Computed values

- Cu$_{4}$Se [P$\bar{4}$2$_{1}$c, tetragonal]: PBEsol density of states within about 0.4 eV of the Fermi level 0.242 states/eV per atom
- SnTiBa$_{2}$O$_{6}$ [P4/mmm, tetragonal], shear strain of +3.6% between the [001] and [110] directions: HSE06 theoretical band gap 4.04 eV